Simulation summary

Formula; Space group; Case; Method; Remark; ²⁹Si Fermi contact term [MHz]; Axial component b of the ²⁹Si hyperfine tensor (A∥ = a + 2b) [MHz]
alpha-quartz SiO2; P3221; Ge–P complex (Ge_Si–P_Si), charge 0, spin 1/2, about C1 symmetry, nucleus: Si with 4 O at 1.60 to 1.62 Å, 3.19 Å from the atom with the most spin; DD-PBE0 on HSE06 geometries; "this charge is never the stable one; the isotropic part lacks core polarization"; -28.6; -1.71
4H-SiC; P63mc; Ti substituting for Si, 4H polytype, charge -1, spin 1/2, on the quasi-cubic site of Si, about C1 symmetry, nucleus: Si with 4 C at 1.84 to 1.90 Å, 3.18 Å from the atom with the most spin, the lower in isotropic coupling's size of 2 such; r2SCAN on HSE06 geometries; "not fully relaxed; sensitive to the k-mesh; the isotropic part lacks core polarization"; -25.8; -1.14
c-Si; -; substitutional Mn, charge 0, spin 3/2, about C3v symmetry, nucleus: Si with 3 Si at 2.33 to 2.34 Å and 1 Mn at 2.42 Å, 2.42 Å from the atom with the most spin; r2SCAN on HSE06 geometries; "may be spin-contaminated; the isotropic part lacks core polarization"; 17.6; -1.76
β-Si3N4; P63/m; O–P complex (O_N–P_Si), charge -1, spin 1/2, on the N site with 3 Si at a mean 1.73 Å, about C1 symmetry, nucleus: Si with 4 N at 1.73 to 1.75 Å, 2.88 Å from the atom with the most spin; PBEsol on HSE06 geometries; "this charge is never the stable one; the isotropic part lacks core polarization"; -35.1; -2.25